- Ga2TeS (P-3m1, No. 164): LDA CBM effective mass 0.15 mₑ
- Hg4Zn4TeSSe6 (Pm, No. 6): HSE06 CBM effective mass 0.06 mₑ
- KAuCdS2 (P2/c): HSE06 CBM effective mass 0.41 mₑ
- Cs3H2F (Immm, No. 71): SCAN+rVV10 (remark: doubtful) CBM effective mass 0.78 mₑ
- MnK2I2Cl4 (I4/mmm, No. 139): N12 CBM effective mass 0.61 mₑ
- Hg2Mg2SeTe3 (Pm, No. 6): LAK CBM effective mass 0.12 mₑ
- Hf3ZrTi2S4Se8 (P1): r²SCAN+D3(BJ) (remark: doubtful: the cell may not be fully relaxed) CBM effective mass 0.59 mₑ
- Ag2RbCl3 (Immm, No. 71): LDA CBM effective mass 0.34 mₑ